Relaxed structures from a DFT study of these cases:
- bis(cyclopentadienyl)dimethylhafnium adsorbed on a full inhibitor layer of trimethoxy(propyl)silane (bound by Si(nPr)(OMe)3 → SiC6H15O3* + ½ H2; 1.9 per nm²) on bare Ru(0001)
- the reaction HfCp2Me2 → C12H15Hf* + H* (by C-H scission; HfCp2Me2 = bis(cyclopentadienyl)dimethylhafnium) at a full inhibitor layer of trimethoxy(propyl)silane (bound by Si(nPr)(OMe)3 → SiC6H15O3* + ½ H2; 1.9 per nm²) on bare Ru(0001)
- the reaction [C6H15O3Si]* + HfCp2Me2 → Me* + [C6H15O3Si]Hf(C5H5)2Me* (HfCp2Me2 = bis(cyclopentadienyl)dimethylhafnium) at a full inhibitor layer of trimethoxy(propyl)silane (bound by Si(nPr)(OMe)3 → SiC6H15O3* + ½ H2; 1.9 per nm²) on bare Ru(0001)
- bis(cyclopentadienyl)dimethylhafnium adsorbed on a full inhibitor layer of trimethoxy(propyl)silane (bound by Si(nPr)(OMe)3 → SiC6H15O3* + ½ H2; 1.9 per nm²), less one molecule per cell, on bare Ru(0001)
- the reaction HfCp2Me2 → C12H15Hf* + H* (by C-H scission; HfCp2Me2 = bis(cyclopentadienyl)dimethylhafnium) at a full inhibitor layer of trimethoxy(propyl)silane (bound by Si(nPr)(OMe)3 → SiC6H15O3* + ½ H2; 1.9 per nm²), less one molecule per cell, on bare Ru(0001)
- the reaction [C6H15O3Si]* + HfCp2Me2 → Me* + [C6H15O3Si]Hf(C5H5)2Me* (HfCp2Me2 = bis(cyclopentadienyl)dimethylhafnium) at a full inhibitor layer of trimethoxy(propyl)silane (bound by Si(nPr)(OMe)3 → SiC6H15O3* + ½ H2; 1.9 per nm²), less one molecule per cell, on bare Ru(0001)

They can include metastable forms and reference structures, such as a clean host or a free molecule. Learned potentials proposed many of the starting structures, and made any amorphous part.

A slab (C24H46HfO6Ru100Si2), relaxed in r2SCAN+rVV10 with the first 50 atoms held:
179
Lattice="13.485 0 0 -6.7425 11.6784 0 0 0 27.5" pbc="T T F"
Ru 0 1.557 6
Ru 2.697 1.557 6
Ru 5.394 1.557 6
Ru 8.091 1.557 6
Ru 10.788 1.557 6
Ru -1.349 3.893 6
Ru 1.348 3.893 6
Ru 4.045 3.893 6
Ru 6.742 3.893 6
Ru 9.439 3.893 6
Ru -2.697 6.229 6
Ru 0 6.229 6
Ru 2.697 6.229 6
Ru 5.394 6.229 6
Ru 8.091 6.229 6
Ru -4.046 8.564 6
Ru -1.349 8.564 6
Ru 1.348 8.564 6
Ru 4.045 8.564 6
Ru 6.742 8.564 6
Ru -5.394 10.9 6
Ru -2.697 10.9 6
Ru 0 10.9 6
Ru 2.697 10.9 6
Ru 5.394 10.9 6
Ru 1.348 0.779 8.126
Ru 4.045 0.779 8.126
Ru 6.742 0.779 8.126
Ru 9.439 0.779 8.126
Ru 12.136 0.779 8.126
Ru 0 3.114 8.126
Ru 2.697 3.114 8.126
Ru 5.394 3.114 8.126
Ru 8.091 3.114 8.126
Ru 10.788 3.114 8.126
Ru -1.349 5.45 8.126
Ru 1.348 5.45 8.126
Ru 4.045 5.45 8.126
Ru 6.742 5.45 8.126
Ru 9.439 5.45 8.126
Ru -2.697 7.786 8.126
Ru 0 7.786 8.126
Ru 2.697 7.786 8.126
Ru 5.394 7.786 8.126
Ru 8.091 7.786 8.126
Ru -4.046 10.121 8.126
Ru -1.349 10.121 8.126
Ru 1.348 10.121 8.126
Ru 4.045 10.121 8.126
Ru 6.742 10.121 8.126
Ru -1.347 3.895 10.25
Ru 4.042 3.896 10.244
Ru 6.746 3.889 10.248
Ru 9.437 3.896 10.247
Ru -2.689 6.225 10.248
Ru 5.39 6.227 10.246
Ru 1.345 8.566 10.249
Ru 6.746 8.564 10.248
Ru -2.699 10.901 10.245
Ru 5.396 10.899 10.221
Ru -0.004 1.554 10.258
Ru 2.695 1.557 10.253
Ru 5.405 1.554 10.251
Ru 8.086 1.555 10.251
Ru 10.787 1.556 10.259
Ru 1.343 3.894 10.265
Ru -0.002 6.225 10.256
Ru 2.695 6.225 10.257
Ru 8.09 6.231 10.257
Ru -4.044 8.563 10.26
Ru -1.351 8.566 10.258
Ru 4.044 8.565 10.253
Ru -5.394 10.893 10.255
Ru 0.005 10.918 10.258
Ru 2.693 10.902 10.256
Ru 1.388 0.771 12.29
Ru 4.016 0.779 12.295
Ru 9.41 0.797 12.337
Ru 12.133 0.758 12.313
Ru 0 3.075 12.333
Ru 2.715 3.091 12.275
Ru 5.39 3.137 12.293
Ru 8.09 3.147 12.287
Ru 10.765 3.112 12.273
Ru 9.399 5.446 12.29
Ru 1.372 5.462 12.344
Ru 4.076 5.465 12.29
Ru 6.75 5.457 12.309
Ru 5.398 7.745 12.296
Ru -2.72 7.801 12.312
Ru 0.024 7.822 12.283
Ru 2.706 7.802 12.292
Ru 8.083 7.784 12.302
Ru -4.046 10.117 12.309
Ru -1.346 10.107 12.291
Ru 1.361 10.079 12.294
Ru 4.04 10.103 12.339
Ru 6.747 10.109 12.349
Ru 6.733 0.775 12.405
Ru -1.373 5.462 12.357
C 5.374 10.905 13.971
H 12.105 0.304 14.301
H 4.446 10.451 14.405
C 6.394 0.396 14.549
H 5.301 3.18 14.504
C -1.557 5.56 14.525
H -2.568 7.481 14.451
H 6.252 10.429 14.465
H -0.65 11.018 14.459
H 4.3 0.942 14.605
O -0.09 3.076 14.652
O 1.366 5.336 14.661
H 1.231 1.492 14.766
H 10.823 2.422 14.799
H 2.668 3.706 14.751
H -2.446 4.953 14.761
H -0.86 7.576 14.847
O 9.339 1.014 14.908
H 3.416 5.315 14.855
H 2.393 7.886 14.947
H 9.185 3.102 14.959
C -1.76 6.981 15.042
H 0.422 9.238 15.014
Si -0.095 4.679 15.128
C 5.208 1.116 15.223
C 2.558 4.715 15.174
H 4.999 8.412 15.152
C 9.853 2.303 15.297
C 0.538 2.038 15.419
Si 7.931 0.44 15.546
C 5.348 2.61 15.45
H -0.228 1.355 15.788
C 2.989 7.753 15.847
H 6.299 2.882 15.912
C 4.37 8.051 15.957
H 4.534 2.991 16.074
C 0.486 9.574 16.054
H 11.257 0.473 16.217
H 4.961 0.629 16.18
O 1.609 10.519 16.167
H 1.086 2.457 16.265
H 2.513 4.669 16.265
H 9.976 2.356 16.38
H -0.438 10.066 16.356
C -2.18 7.119 16.505
H -3.08 6.529 16.7
H -2.411 8.161 16.745
H 0.668 8.736 16.715
O 0.092 4.64 16.778
O 7.809 1.319 16.934
H 6.219 10.248 16.975
C 2.551 7.244 17.085
C 11.29 0.015 17.191
H -1.394 6.774 17.182
H -1.911 4.321 17.278
H 1.557 6.89 17.317
C 4.784 7.702 17.263
Hf 3.195 9.632 17.451
H -0.808 2.975 17.645
C -0.9 4.066 17.615
C 5.435 10.671 17.585
H 5.786 7.796 17.651
H 6.54 0.047 18.009
C 6.918 1.074 18.005
H 6.07 1.762 17.955
C 3.657 7.229 17.972
C 10.414 0.285 18.271
H 9.608 1 18.256
H -0.765 4.454 18.626
H 7.447 1.241 18.948
H 0.929 8.653 18.895
C 5.099 10.296 18.912
H 3.639 6.898 19
C 1.736 9.348 19.145
C 4.02 11.105 19.335
H 1.283 10.307 19.419
H 5.588 9.536 19.502
H 2.206 8.955 20.053
H 3.533 11.054 20.295

A slab (C24H46HfO6Ru100Si2), relaxed in r2SCAN+rVV10 with the first 50 atoms held:
179
Lattice="13.485 0 0 -6.7425 11.6784 0 0 0 27.5" pbc="T T F"
Ru 0 1.557 6
Ru 2.697 1.557 6
Ru 5.394 1.557 6
Ru 8.091 1.557 6
Ru 10.788 1.557 6
Ru -1.349 3.893 6
Ru 1.348 3.893 6
Ru 4.045 3.893 6
Ru 6.742 3.893 6
Ru 9.439 3.893 6
Ru -2.697 6.229 6
Ru 0 6.229 6
Ru 2.697 6.229 6
Ru 5.394 6.229 6
Ru 8.091 6.229 6
Ru -4.046 8.564 6
Ru -1.349 8.564 6
Ru 1.348 8.564 6
Ru 4.045 8.564 6
Ru 6.742 8.564 6
Ru -5.394 10.9 6
Ru -2.697 10.9 6
Ru 0 10.9 6
Ru 2.697 10.9 6
Ru 5.394 10.9 6
Ru 1.348 0.779 8.126
Ru 4.045 0.779 8.126
Ru 6.742 0.779 8.126
Ru 9.439 0.779 8.126
Ru 12.136 0.779 8.126
Ru 0 3.114 8.126
Ru 2.697 3.114 8.126
Ru 5.394 3.114 8.126
Ru 8.091 3.114 8.126
Ru 10.788 3.114 8.126
Ru -1.349 5.45 8.126
Ru 1.348 5.45 8.126
Ru 4.045 5.45 8.126
Ru 6.742 5.45 8.126
Ru 9.439 5.45 8.126
Ru -2.697 7.786 8.126
Ru 0 7.786 8.126
Ru 2.697 7.786 8.126
Ru 5.394 7.786 8.126
Ru 8.091 7.786 8.126
Ru -4.046 10.121 8.126
Ru -1.349 10.121 8.126
Ru 1.348 10.121 8.126
Ru 4.045 10.121 8.126
Ru 6.742 10.121 8.126
Ru 2.695 1.561 10.247
Ru 5.404 1.56 10.247
Ru -1.344 3.896 10.249
Ru 4.046 3.893 10.249
Ru 6.742 3.889 10.243
Ru 9.438 3.895 10.248
Ru -2.692 6.223 10.249
Ru 5.392 6.23 10.249
Ru 6.746 8.562 10.249
Ru -2.703 10.9 10.243
Ru -0.005 10.921 10.249
Ru 5.396 10.9 10.224
Ru -0.001 1.556 10.256
Ru 8.079 1.557 10.253
Ru 10.79 1.558 10.254
Ru 1.346 3.897 10.268
Ru -0.002 6.228 10.258
Ru 2.698 6.231 10.263
Ru 8.09 6.228 10.257
Ru -4.045 8.563 10.254
Ru -1.347 8.561 10.254
Ru 1.349 8.565 10.261
Ru 4.044 8.563 10.252
Ru -5.392 10.895 10.254
Ru 2.693 10.898 10.257
Ru 1.396 0.771 12.283
Ru 4.013 0.79 12.29
Ru 9.442 0.809 12.295
Ru 12.135 0.757 12.316
Ru 0.006 3.085 12.334
Ru 2.734 3.096 12.282
Ru 5.392 3.119 12.302
Ru 8.092 3.124 12.294
Ru 10.76 3.105 12.278
Ru 6.747 5.449 12.309
Ru 9.397 5.439 12.289
Ru 1.379 5.469 12.346
Ru 4.077 5.451 12.296
Ru 5.399 7.745 12.301
Ru -2.728 7.791 12.303
Ru 0.025 7.8 12.284
Ru 2.724 7.8 12.297
Ru 8.084 7.781 12.301
Ru -4.062 10.116 12.296
Ru -1.377 10.116 12.292
Ru 1.313 10.111 12.314
Ru 4.069 10.11 12.328
Ru 6.739 10.118 12.345
Ru 6.754 0.756 12.428
Ru -1.377 5.463 12.357
C 5.419 10.925 14.012
H -1.52 10.063 14.33
H 0.979 10.582 14.283
H 12.152 0.31 14.368
H -2.515 7.534 14.43
H 4.51 10.455 14.439
C 0.23 11.434 14.376
C -1.545 5.591 14.527
H 6.307 10.432 14.471
H 4.328 0.764 14.65
H 10.166 2.842 14.553
O -0.043 3.116 14.631
O 1.33 5.461 14.631
H -0.779 7.604 14.747
H -2.45 5.024 14.789
H 2.653 9.557 14.831
H 0.677 1.209 14.872
H 5.676 2.772 14.86
H 3.167 4.561 14.988
C -1.688 7.034 14.999
C -1.026 10.809 15.011
H 1.89 2.472 15.109
Si -0.071 4.723 15.118
H 3.123 6.332 15.104
O 9.491 0.987 15.179
H 6.828 4.071 15.21
C 0.846 2.202 15.297
C 2.58 5.416 15.341
C 10.205 2.195 15.446
C 4.641 0.099 15.47
Si 7.889 0.847 15.506
C 6.331 3.195 15.631
H 11.246 1.952 15.658
C 2.699 9.033 15.781
H -2.989 11.238 15.807
H -0.741 10.172 15.863
O 7.307 2.251 16.056
H 4.886 8.871 16.122
H 4.987 0.744 16.283
H 9.759 2.752 16.274
H 0.557 8.638 16.252
H 0.644 2.198 16.371
H 2.389 5.344 16.412
H 5.732 3.484 16.5
C -2.033 7.235 16.476
C 1.597 8.533 16.52
C 3.881 8.661 16.457
H 11.886 0.046 16.705
H -2.949 6.695 16.73
H -2.202 8.295 16.693
O 0.132 4.656 16.764
O 8.002 0.004 17.096
H -1.23 6.872 17.122
H -1.882 4.416 17.257
C -0.881 4.147 17.612
C 2.1 7.846 17.644
C 3.51 7.938 17.621
H -0.823 3.055 17.689
C 4.772 11.587 17.711
H 6.534 1.27 17.842
Hf 2.712 10.259 17.935
H 10.163 1.654 18.019
C 7.009 0.329 18.106
H -0.472 11.207 18.165
H 4.185 7.513 18.349
H 5.781 9.706 18.345
C 10.613 0.754 18.406
H 1.51 7.341 18.392
H -0.745 4.569 18.61
C 5.103 10.513 18.575
H 7.506 0.44 19.07
H 0.503 9.303 19.442
C 10.362 0.186 19.668
C 1.494 9.661 19.748
C 4.376 10.669 19.773
H 1.958 8.835 20.297
H 9.702 0.581 20.424
H 1.349 10.47 20.469
H 4.389 10 20.62

A slab (C12H30O6Ru100Si2), relaxed in r2SCAN+rVV10 with the first 50 atoms held:
150
Lattice="13.485 0 0 -6.7425 11.6784 0 0 0 27.5" pbc="T T F"
Ru 0 1.557 6
Ru 2.697 1.557 6
Ru 5.394 1.557 6
Ru 8.091 1.557 6
Ru 10.788 1.557 6
Ru -1.349 3.893 6
Ru 1.348 3.893 6
Ru 4.045 3.893 6
Ru 6.742 3.893 6
Ru 9.439 3.893 6
Ru -2.697 6.229 6
Ru 0 6.229 6
Ru 2.697 6.229 6
Ru 5.394 6.229 6
Ru 8.091 6.229 6
Ru -4.046 8.564 6
Ru -1.349 8.564 6
Ru 1.348 8.564 6
Ru 4.045 8.564 6
Ru 6.742 8.564 6
Ru -5.394 10.9 6
Ru -2.697 10.9 6
Ru 0 10.9 6
Ru 2.697 10.9 6
Ru 5.394 10.9 6
Ru 1.348 0.779 8.126
Ru 4.045 0.779 8.126
Ru 6.742 0.779 8.126
Ru 9.439 0.779 8.126
Ru 12.136 0.779 8.126
Ru 0 3.114 8.126
Ru 2.697 3.114 8.126
Ru 5.394 3.114 8.126
Ru 8.091 3.114 8.126
Ru 10.788 3.114 8.126
Ru -1.349 5.45 8.126
Ru 1.348 5.45 8.126
Ru 4.045 5.45 8.126
Ru 6.742 5.45 8.126
Ru 9.439 5.45 8.126
Ru -2.697 7.786 8.126
Ru 0 7.786 8.126
Ru 2.697 7.786 8.126
Ru 5.394 7.786 8.126
Ru 8.091 7.786 8.126
Ru -4.046 10.121 8.126
Ru -1.349 10.121 8.126
Ru 1.348 10.121 8.126
Ru 4.045 10.121 8.126
Ru 6.742 10.121 8.126
Ru 5.396 1.559 10.242
Ru 10.793 1.557 10.25
Ru 6.742 3.89 10.248
Ru 9.438 3.891 10.244
Ru -2.695 6.224 10.245
Ru 5.393 6.227 10.249
Ru 6.744 8.559 10.247
Ru -2.704 10.904 10.246
Ru -0.003 10.918 10.239
Ru 0 1.553 10.257
Ru 2.697 1.56 10.25
Ru 8.083 1.554 10.256
Ru -1.343 3.894 10.253
Ru 1.347 3.894 10.266
Ru 4.042 3.895 10.254
Ru -0.001 6.228 10.254
Ru 2.702 6.23 10.262
Ru 8.087 6.23 10.254
Ru -4.049 8.565 10.259
Ru -1.346 8.563 10.252
Ru 1.352 8.563 10.258
Ru 4.047 8.564 10.256
Ru -5.391 10.897 10.258
Ru 2.695 10.901 10.264
Ru 5.391 10.902 10.252
Ru 1.364 0.747 12.296
Ru 12.156 0.745 12.285
Ru 4.013 0.795 12.297
Ru 9.477 0.802 12.338
Ru 0.002 3.089 12.335
Ru 2.739 3.1 12.288
Ru 5.389 3.115 12.306
Ru 8.087 3.138 12.289
Ru 10.762 3.125 12.272
Ru 4.074 5.447 12.299
Ru 6.745 5.445 12.308
Ru 9.4 5.44 12.288
Ru -1.385 5.463 12.339
Ru 1.377 5.474 12.346
Ru -2.724 7.785 12.302
Ru 0.023 7.793 12.279
Ru 2.724 7.799 12.296
Ru 5.398 7.785 12.307
Ru 8.077 7.783 12.304
Ru -4.067 10.125 12.3
Ru -1.376 10.123 12.305
Ru 1.319 10.122 12.325
Ru 4.072 10.096 12.3
Ru 6.735 10.121 12.305
Ru 6.748 0.747 12.383
H 1.142 10.487 14.207
C 0.321 11.313 14.226
H -2.561 7.542 14.342
H -1.509 9.976 14.25
C -1.601 5.585 14.496
O 9.517 0.864 14.584
O -0.035 3.157 14.596
O 1.273 5.513 14.596
H 4.523 0.679 14.85
H 5.813 2.691 14.75
H -2.499 5.008 14.761
H -0.835 7.597 14.762
H 11.541 0.959 14.906
H 0.677 1.253 14.89
C -0.884 10.653 14.914
H 1.91 2.527 15.038
H 10.689 2.526 14.982
C -1.76 7.03 14.952
Si -0.109 4.755 15.106
H 3.253 5.304 15.146
H 2.628 6.97 15.118
C 10.631 1.464 15.247
C 0.873 2.26 15.269
H 6.848 4.024 15.297
Si 8.042 0.724 15.351
C 2.394 5.937 15.389
C 6.439 3.052 15.58
C -1.858 11.614 15.573
H -0.519 9.923 15.651
O 7.497 2.16 15.86
H -2.729 11.083 15.962
H 10.524 1.345 16.329
H 0.705 2.302 16.346
H 5.358 0.476 16.399
H 2.141 5.861 16.446
C -2.205 7.237 16.399
H 5.814 3.158 16.472
H -3.136 6.699 16.592
H -2.383 8.296 16.602
O 0.085 4.698 16.741
O 1.704 11.617 16.735
H -1.444 6.878 17.095
H -1.927 4.428 17.237
C -0.924 4.174 17.593
H -0.846 3.084 17.664
C 7.803 0.073 17.988
H 7.379 1.073 18.115
H 0.263 11.01 18.091
H -0.788 4.599 18.588
H 1.796 11.577 18.775
